Computed values

Crystal  Functional  Remark  Shortest O-Mo distance (adsorbate O, surface Mo) [Å]  Shortest C-Mo distance (adsorbate C, surface Mo) [Å]  Intra-adsorbate O–C bond length [Å]  Longest carbon-carbon bond length in the adsorbate [Å]
cyclo-CCCCHCH(O)CH adsorption structure on Mo(110)  rev-vdW-DF2  some starts fell apart, so it may be short-lived  2.12  2.15  1.49  1.53